DFT results

| formula | space group | functional | result |
|---|---|---|---|
| YAg2Al2 | I4/mmm | r2SCAN meta-GGA | Y 4d PDOS per atom integrated over occupied states 2.0; Y 4d-band center vs. EF (occupied states) -1.80 eV; Ag 4d PDOS per atom integrated over occupied states 9.7; Ag 4d-band center vs. EF (occupied states) -5.48 eV; Al 3p PDOS per atom integrated over occupied states 2.6; Al 3p-band center vs. EF (occupied states) -2.58 eV |
| Sn2SiS4 | P2_1/c | r²SCAN+rVV10 | Sn 5s PDOS per atom integrated over occupied states 1.9; band center ε_5s − E_VBM of occupied Sn states -4.97 eV; Sn 5p PDOS per atom integrated over occupied states 1.6; Si 3p PDOS per atom integrated over occupied states 2.2; S 3p PDOS per atom integrated over occupied states 4.6; band center ε_3p − E_VBM of occupied S states -2.66 eV |
| InTi4S8 | F-43m | r2SCAN meta-GGA | In 5s PDOS per atom integrated over occupied states 1.0; In 5s-band center vs. EF (occupied states) -7.73 eV; In 5p PDOS per atom integrated over occupied states 1.5; Ti 3d PDOS per atom integrated over occupied states 2.7; Ti 3d-band center vs. EF (occupied states) -3.06 eV; S 3p PDOS per atom integrated over occupied states 4.6 |
| Ag5(PO4)Te | P4/nmm | r2SCAN meta-GGA | Te 5s PDOS per atom integrated over occupied states 1.8; band center ε_5s − E_VBM of occupied Te states -11.80 eV; Te 5p PDOS per atom integrated over occupied states 4.6; band center ε_5p − E_VBM of occupied Te states -3.24 eV |
| Ca2PdAu3Ga4 | P-4m2 | r2SCAN meta-GGA | Ga 4p PDOS per atom integrated over occupied states 2.5; Ga 4p-band center vs. EF (occupied states) -3.18 eV |
| LaSbS2Br2 | P2_1/c | r²SCAN+rVV10 | S 3p PDOS per atom integrated over occupied states 4.6; band center ε_3p − E_VBM of occupied S states -2.18 eV; Br 4p PDOS per atom integrated over occupied states 5.4; band center ε_4p − E_VBM of occupied Br states -2.10 eV |
| Ca3ZnAl3Ge2 | P-62m | r2SCAN meta-GGA | Zn 3d PDOS per atom integrated over occupied states 9.9; Zn 3d-band center vs. EF (occupied states) -7.81 eV; Al 3p PDOS per atom integrated over occupied states 2.6; Al 3p-band center vs. EF (occupied states) -3.29 eV; Ge 4s PDOS per atom integrated over occupied states 1.5; Ge 4s-band center vs. EF (occupied states) -8.62 eV |
| KAgMnBr6 | P312 | r²SCAN+U+rVV10 | K 3p PDOS per atom integrated over occupied states 6.0; band center ε_3p − E_VBM of occupied K states -12.29 eV; Ag 4d PDOS per atom integrated over occupied states 9.5; band center ε_4d − E_VBM of occupied Ag states -3.87 eV; Mn 3d PDOS per atom integrated over occupied states 5.2; band center ε_3d − E_VBM of occupied Mn states -3.26 eV |
| MgIr4Zn2Sn | P4/mmm | r2SCAN meta-GGA | Ir 5d PDOS per atom integrated over occupied states 8.4; Ir 5d-band center vs. EF (occupied states) -2.49 eV; Zn 3d PDOS per atom integrated over occupied states 10; Zn 3d-band center vs. EF (occupied states) -6.97 eV; Sn 5s PDOS per atom integrated over occupied states 1.3; Sn 5s-band center vs. EF (occupied states) -8.95 eV |
| K2PdCl4F2 | I4/mmm | r2SCAN meta-GGA | F 2p PDOS per atom integrated over occupied states 5.6; band center ε_2p − E_VBM of occupied F states -2.44 eV |
| HfZrSbAs | P6_3mc | r2SCAN meta-GGA | Sb 5p PDOS per atom integrated over occupied states 3.7; Sb 5p-band center vs. EF (occupied states) -3.17 eV; As 4s PDOS per atom integrated over occupied states 1.5; As 4s-band center vs. EF (occupied states) -12.20 eV; As 4p PDOS per atom integrated over occupied states 3.7; As 4p-band center vs. EF (occupied states) -4.26 eV |
| Ba3Sc2Bi4 | C2/m | r²SCAN+rVV10 | Ba 5p PDOS per atom integrated over occupied states 6.0; Ba 5p-band center vs. EF (occupied states) -14.25 eV; Sc 3d PDOS per atom integrated over occupied states 1.7; Sc 3d-band center vs. EF (occupied states) -1.93 eV; Bi 6s PDOS per atom integrated over occupied states 1.8; Bi 6s-band center vs. EF (occupied states) -10.62 eV |
| Y2GaAl2 | C2/m | r2SCAN meta-GGA | Y 4d PDOS per atom integrated over occupied states 2.1; Y 4d-band center vs. EF (occupied states) -1.78 eV; Ga 4s PDOS per atom integrated over occupied states 1.0; Ga 4s-band center vs. EF (occupied states) -7.08 eV; Ga 4p PDOS per atom integrated over occupied states 2.4; Ga 4p-band center vs. EF (occupied states) -2.95 eV |
| VCr3Ga2C2 | P3m1 | r2SCAN meta-GGA | Ga 4p PDOS per atom integrated over occupied states 2.2; Ga 4p-band center vs. EF (occupied states) -3.77 eV; C 2p PDOS per atom integrated over occupied states 3.2; C 2p-band center vs. EF (occupied states) -4.87 eV |
| C11H14N2O3 | P1 | r²SCAN+rVV10 | N 2p PDOS per atom integrated over occupied states 3.5; band center ε_2p − E_VBM of occupied N states -5.55 eV |
| Ba5In2P6 | Pbam | r²SCAN+rVV10 | Ba 5p PDOS per atom integrated over occupied states 6.0; band center ε_5p − E_VBM of occupied Ba states -13.31 eV; In 5s PDOS per atom integrated over occupied states 1.1; band center ε_5s − E_VBM of occupied In states -6.27 eV; In 5p PDOS per atom integrated over occupied states 1.9; P 3p PDOS per atom integrated over occupied states 4.4 |